crystal & symmetry & method & remark & result & experiment \\
\hline
Ca3Cr2Si3O12 & Ia-3d & r2SCAN+U & - & largest atomic moment 2.46 μB; magnetisation 0.00 T; lead of parallel spins over the best other order -1 meV per magnetic atom & - \\
YCu6O8 & Fm-3m & r²SCAN & - & largest atomic moment 0.54 μB; magnetisation 0.06 T; size of the spin polarisation at Fermi level 1 %; lead of parallel spins over the best other order -48 meV per magnetic atom & - \\
TiCuSi & P$\bar{6}$2m, no. 189 & r²SCAN & - & largest atomic moment 0.60 μB; magnetisation 0.00 T; size of the spin polarisation at Fermi level 0.00 %; lead of parallel spins over the best other order -33 meV per magnetic atom & - \\
Ir$_{3}$B & P6$_{3}$/mmc, no. 194 & r²SCAN & - & largest atomic moment 0.29 μB; magnetisation 0.00 T; size of the spin polarisation at Fermi level 0.00 %; lead of parallel spins over the best other order -7 meV per magnetic atom & - \\
Fe6GaSb3 & P4/mmm & r²SCAN & the magnetic order is undecided & largest atomic moment 3.02 μB; magnetisation 0.00 T; size of the spin polarisation at Fermi level 0.00 %; lead of parallel spins over the best other order -1 meV per magnetic atom & - \\
cobalt aluminum oxide & P4$_{1}$22, no. 91 & r2SCAN+U+rVV10 & - & largest atomic moment 2.58 μB; magnetisation 0.00 T; lead of parallel spins over the best other order -2 meV per magnetic atom & CoAl2O4 (spinel, Fd-3m): ordered moment 1.9 μB (for Co, collinear, along [001]) \\
FeGa$_{3}$O$_{6}$ & P2$_{1}$/m, no. 11 & r2SCAN+U & - & largest atomic moment 3.99 μB; magnetisation 0.00 T; lead of parallel spins over the best other order -18 meV per magnetic atom & - \\
HfMn$_{2}$ & R$\bar{3}$m, no. 166 & r²SCAN & - & largest atomic moment 2.87 μB; magnetisation 0.54 T; size of the spin polarisation at Fermi level 33 %; lead of parallel spins over the best other order -109 meV per magnetic atom & - \\
Fe$_{4}$Co$_{5}$ & I4/mmm, no. 139 & r²SCAN & - & largest atomic moment 2.96 μB; magnetisation 2.36 T; size of the spin polarisation at Fermi level 58 %; lead of parallel spins over the best other order 225 meV per magnetic atom & - \\
Mn$_{3}$GeAs$_{2}$ & P6$_{3}$/mmc, no. 194 & r²SCAN & - & largest atomic moment 3.73 μB; magnetisation 1.18 T; size of the spin polarisation at Fermi level 20 %; lead of parallel spins over the best other order 12 meV per magnetic atom & - \\
MoSn$_{15}$Ge$_{16}$Si$_{32}$ & P$\bar{4}$, no. 81 & r²SCAN & - & largest atomic moment 1.27 μB; magnetisation 0.00 T; lead of parallel spins over the best other order -4 meV per magnetic atom & - \\
Sc6Hf4C8Bi & P2/m & r²SCAN & the magnetic order is undecided & largest atomic moment 0.07 μB; magnetisation 0.04 T; size of the spin polarisation at Fermi level 5 % & - \\
Fe2Au & I4/mmm & r²SCAN & - & largest atomic moment 3.09 μB; magnetisation 0.00 T; size of the spin polarisation at Fermi level 0.00 %; lead of parallel spins over the best other order -5 meV per magnetic atom & - \\
CrBe$_{31}$C$_{16}$ & I$\bar{4}$3m, no. 217 & r²SCAN & the magnetic order is undecided & largest atomic moment 2.45 μB; magnetisation 0.14 T; size of the spin polarisation at Fermi level 100 %; lead of parallel spins over the best other order -1 meV per magnetic atom & - \\
Ti$_{3}$Ag$_{2}$Al$_{4}$ & P$\bar{3}$m1, no. 164 & r²SCAN & - & largest atomic moment 0.77 μB; magnetisation 0.00 T; size of the spin polarisation at Fermi level 0.00 %; lead of parallel spins over the best other order -22 meV per magnetic atom & - \\
NaYCo6F16 & I422 & r2SCAN+U & - & largest atomic moment 2.71 μB; magnetisation 0.26 T; lead of parallel spins over the best other order -10 meV per magnetic atom & - \\
MgNiGe$_{2}$O$_{6}$ & C2/c, no. 15 & r²SCAN & - & largest atomic moment 1.66 μB; magnetisation 0.00 T; lead of parallel spins over the best other order -4 meV per magnetic atom & - \\
AuFe5Mn2N7 & R3m, No. 160 & r²SCAN & - & largest atomic moment 3.14 μB; magnetisation 0.00 T; size of the spin polarisation at Fermi level 0.00 %; lead of parallel spins over the best other order -455 meV per magnetic atom & - \\
YTi$_{3}$O$_{6}$ & P$\bar{1}$, no. 2 & r²SCAN & - & largest atomic moment 0.47 μB; magnetisation 0.00 T; lead of parallel spins over the best other order -5 meV per magnetic atom & - \\
Na$_{17}$CaMg$_{18}$RhBi$_{17}$ & Pmm2, no. 25 & r2SCAN+rVV10 & the magnetic order is undecided & largest atomic moment 0.12 μB; magnetisation 0.01 T & - \\
HfMnHg & P4/nmm, no. 129 & r²SCAN & - & largest atomic moment 3.56 μB; magnetisation 0.00 T; size of the spin polarisation at Fermi level 0.00 %; lead of parallel spins over the best other order -216.9 meV per magnetic atom & - \\
Ni3CuN & Pm-3m & r²SCAN & - & largest atomic moment 0.32 μB; magnetisation 0.25 T; size of the spin polarisation at Fermi level 46 %; lead of parallel spins over the best other order 10 meV per magnetic atom & - \\
MnFe$_{3}$Al$_{4}$ & I4/mmm, no. 139 & r²SCAN & - & largest atomic moment 3.19 μB; magnetisation 0.65 T; size of the spin polarisation at Fermi level 30 %; lead of parallel spins over the best other order -90 meV per magnetic atom & - \\
CeBN$_{2}$ & R$\bar{3}$c, no. 167 & r²SCAN & - & largest atomic moment 0.93 μB; magnetisation 0.23 T; lead of parallel spins over the best other order 3 meV per magnetic atom & - \\
Ni9V2O12 & C2/m & r2SCAN+U & - & largest atomic moment 1.66 μB; magnetisation 0.32 T; lead of parallel spins over the best other order -63 meV per magnetic atom & - \\
L12 FePt$_{3}$ & - & r²SCAN & - & largest atomic moment 3.61 μB; magnetisation 0.00 T; size of the spin polarisation at Fermi level 0.00 %; lead of parallel spins over the best other order -36 meV per magnetic atom & ordered moment 3.3 μB (Cu3Au type, for Fe, atomically ordered, neutron diffraction); FePt3 (disordered, Fm-3m): saturation moment per atom 1 μB (disordered by plastic deformation, 24.9 at.% Fe) \\
K$_{2}$Ag$_{8}$MnAl$_{5}$F$_{28}$ & P4/m, no. 83 & r2SCAN+rVV10 & the magnetic order is undecided & largest atomic moment 3.24 μB; magnetisation 0.08 T; lead of parallel spins over the best other order 0.0 meV per magnetic atom & - \\
MgCoO3 & P-1 & r2SCAN+U & - & largest atomic moment 0.93 μB; magnetisation 0.00 T; lead of parallel spins over the best other order -8 meV per magnetic atom & - \\
Co$_{23}$OsPt$_{8}$ & Amm2, no. 38 & r²SCAN & - & largest atomic moment 2.11 μB; magnetisation 1.41 T; size of the spin polarisation at Fermi level 28 %; lead of parallel spins over the best other order 44 meV per magnetic atom & - \\
kagome iron monostannide & - & r²SCAN & - & largest atomic moment 2.60 μB; magnetisation 0.76 T; size of the spin polarisation at Fermi level 7 %; lead of parallel spins over the best other order 12 meV per magnetic atom & ordered moment 1.55 μB (for Fe, 4.2 K) \\
Lu$_{4}$Co$_{7}$Ga & R$\bar{3}$m, no. 166 & r²SCAN & - & largest atomic moment 1.64 μB; magnetisation 0.55 T; size of the spin polarisation at Fermi level 20 %; lead of parallel spins over the best other order 15 meV per magnetic atom & - \\
PaPdIn5 & P4/mmm & r²SCAN & - & largest atomic moment 0.97 μB; magnetisation 0.00 T; size of the spin polarisation at Fermi level 0.00 %; lead of parallel spins over the best other order -38 meV per magnetic atom & - \\